PBEsol with a finer k-mesh on r2SCAN+rVV10 geometries predicts that the W(110)/w-Al0.67Sc0.33N(0001)/W(110) capacitor in short circuit (thickness 8 cation layers, zigzag-chain ordering of the minority cation, bcc-W strained to the film's in-plane lattice, single domain, abrupt interfaces) (remark: the same calculation in HSE06 missed its lab check) has an n-type Schottky barrier with polarisation pointing away from the interface of 0.76 eV, a conduction-band offset from the electrode Fermi level (P toward the interface) of 1.22 eV, a hole SBH at the interface on the tail side of the polarization vector of 2.10 eV and an EF − EV at the interface that the polarisation points towards of 1.64 eV.

PBEsol + Boltzmann transport with a constant relaxation time predicts that La3Sn4 (Cmcm) (r2SCAN structure, axes a < b < c) (remark: the same calculation in r2SCAN missed its lab check on Hall coefficients for a constant mean free path) has a weak-field ordinary Hall coefficient at 295 K with the magnetic field along the a axis of 10.7 ×10⁻¹⁰ m³/C, an ordinary low-field Hall coefficient RH for B ∥ b at 295 K (negative for electrons) of 14.5 ×10⁻¹⁰ m³/C, an ordinary Hall resistivity per unit field ρH/B at 295 K for weak B along c (negative for electron-like conduction) of 17.5 ×10⁻¹⁰ m³/C and an ordinary ⟨RH⟩ (295 K, B → 0, orientation average) of 14.3 ×10⁻¹⁰ m³/C.

r2SCAN+rVV10 predicts that a C atom (in C7H5CoO2; bonded to H, 2 C and Co; one of 5 alike) of reacted CoCp(CO)2 (inserted into a surface Si-O bond) on dried a-SiO2 slab with a free OH coverage of 1.4 nm⁻² and strained Si exposed at the surface (coverage 0.69 × 10¹⁴ cm⁻²) (remark: one small patch, and a learned potential made the glass; the surface is metastable, as it has a lower form; other products may be lower) has a C-H bond distance of 1.08 angstrom, a shortest C-C bond distance of 1.41 angstrom, a longest C–C bond of 1.43 angstrom, a C-Co bond distance of 2.09 angstrom and a height h above the top non-H atom of the adsorbate-free slab of 1.4 angstrom.

optB88-vdW//rev-vdW-DF2 predicts that the reaction SiH2N(C(CH3)(NCH3))(CH3)* → SiHN(C(CH3)(NCH3))(CH3)* + H* on Si-terminated CoSi2(111) (remark: not checked against measurements) has a ΔEr (each adsorbed species calculated separately) of 0.07 eV.

ωB97M-V//r2SCAN+rVV10 predicts that trimethyl indium adsorbed on the bare (10-10) facet of AlN (coverage 1.08 per nm², reacted: split into InCH3 (on N) and 2 × CH3 (on Al), 2 In-C bonds opened) (remark: not checked against measurements; other products may be lower) has a reaction energy for chemisorption from the gas, with reaction at the surface (negative = exothermic) of -2.98 eV.

r2SCAN+rVV10 predicts that the removal of one surface atom as HfBr4(g) on hydroxylated monoclinic HfO2(-111), with 2.3 terminal OH and 2.3 bridging OH per nm², after replacing 4.6 OH per nm² by Br (1.31 nm² cell) (remark: not checked against measurements; an upper bound) has a lowest-energy removal cost among the sites examined, any ligands taken off the surface of 8.15 eV.

HSE06 on r2SCAN geometries gives an H atom (neighbours Zn at 1.62 Å (which has 3 O), Zn at 1.64 Å (3 O); nearest O at 2.60 and 2.81 Å) at an O vacancy holding one H (charge 0; as H on metal; the missing O was bonded to 3 Zn; nearest metals Zn at 1.6 Å, Zn at 1.7 Å, Zn at 2.8 Å, Zn at 3.1 Å and In at 3.2 Å) in amorphous indium zinc oxide with an atomic In:Zn ratio of 1:2 (remark: a learned potential made the glass; this form is never the stable one in HSE06) an integrated s spin density within the atom's PAW sphere of 0.002 electrons.

r2SCAN predicts that wurtzite GaN with 33.3% Lu on the cation sublattice ((0001) growth plane, 0% biaxial strain, disorder represented by a single quasi-random Ga32Lu16N48 supercell) (remark: not checked against measurements) has an a lattice parameter of 3.365 angstrom and a lattice constant c of 5.280 angstrom.